{"compound": "Ge2SbAuTe5", "space_group": "P3m1", "method": "PET-OMat-S (machine-learned potential)", "volume [Å³ per atom]": 28.1}
{"compound": "Nb4S3Se4Te", "space_group": "Cm", "method": "rev-vdW-DF2", "density of states within about 0.4 eV of the Fermi level [states/eV per atom]": 0.743}
{"compound": "Al3BN4", "space_group": "P-42m", "system": "neutral hydrogen interstitial defect (H_i), (001) biaxial strain ε = +2.4%, 32-atom cell, relative to the pure elements", "method": "MACE-MPA-0+D3(BJ) (machine-learned potential)", "formation energy [eV]": 0.21}
{"compound": "CdLi4P2", "space_group": "R-3m", "system": "(11-20) face, 6.6 Å thick", "method": "DFT (r2SCAN)", "remark": "doubtful: it includes the strain energy of another functional's geometry", "surface energy [J/m²]": 0.57}
{"compound": "Na2Be3S4", "space_group": "P-6m2", "system": "neutral O interstitial, 27-atom cell", "method": "DFT-PBEsol", "largest shift of a host atom [Å]": 0.982}
{"compound": "zinc-blende aluminum nitride", "system": "sulfur substitutional on nitrogen (SN), substituted fraction x = 1/27", "method": "DFT (r2SCAN)", "substitution energy [eV]": 3.92}
{"compound": "NiSeS", "space_group": "P21/c", "method": "PET-OMat-S (machine-learned potential)", "shear modulus (Hill average) [GPa]": 37.11, "Young's modulus (Hill average) [GPa]": 97.53}
{"compound": "zirconium nitride fluoride (ZrNF)", "space_group": "F-43m", "system": "(110) face, 7.3 Å thick", "method": "hybrid DFT (HSE06)", "ionization energy [eV]": 5.96}
{"compound": "BaNaP", "space_group": "P-62m", "system": "(10-10) face, 6.8 Å thick", "method": "DFT (r2SCAN)", "surface energy [J/m²]": 0.66}
{"compound": "HfSn3Se8", "system": "sheet", "method": "DFT-PBEsol", "mean distance to the nearest neighbour [Å]": 2.685, "height between the outermost atoms [Å]": 3.191, "lattice constant a [Å]": 7.575, "mean distance from Sn to its 6 nearest neighbours [Å]": 2.714, "mean distance from Hf to its 6 nearest neighbours [Å]": 2.677}
{"compound": "Ge18SnSi", "space_group": "Cm", "method": "DFT (LDA)", "energy of mixing from Ge9Si and Ge9Sn in the R3m structure [meV/atom]": 0.323}
{"compound": "CdI2-type hafnium disulfide", "system": "nanosheet, number of layers: 2", "method": "PBE+D3(BJ)", "hole mass (harmonic mean over directions) [m_e]": 0.259}